First-principles data

r²SCAN gives CaPt3Cu2 intermetallic in P6/mmm (in the unit cell of BaPt3Cu2) a nearest-neighbor distance averaged over all atoms of 2.696 angstrom and a ⟨dNN⟩ (Ca site, 18-fold coordination) of 3.354 angstrom.
LDA predicts that Hg2SnGeAs4 in I-4 has an enthalpy of formation of 0.02 eV atom⁻¹.
HSE06 predicts that hexagonal antiperovskite Ba3NSb has a unit-cell parameter a of 7.595 angstrom, a unit cell dimension c of 6.663 angstrom, a mass density of 5.465 g/cm^3 and a nearest-neighbor distance averaged over all atoms of 2.893 angstrom. Experiment gives it a = 7.534, c = 6.643 Å (2H, BaNiO3 type).
HSE06 predicts that ordered Zn0.5Cd0.25Hg0.25S0.75Se0.25 in Pm has an enthalpy of formation of -0.72 eV atom⁻¹.